Simulation summary

## Ca<sub>3</sub>FeNb<sub>2</sub>O<sub>9</sub> in P-3m1
DFT-LDA results
remark: doubtful: the run may have ended in a false, metastable or unconverged electronic or spin state
net spin moment: 0.27 μ_B/atom

## Ti<sub>3</sub>ZrNb<sub>2</sub>GeSi<sub>2</sub> in Amm2
r2SCAN meta-GGA results
volume: 16.6 A^3/atom

## VMoPt14 in Imm2
r2SCAN meta-GGA results
density of states N(E) averaged over approximately E<sub>F</sub> ± 0.4 eV: 1.220 states/eV per atom

## CrVAl in I4mm
MACE-MPA-0 (machine-learned potential) results
heat of formation: -0.18 eV per atom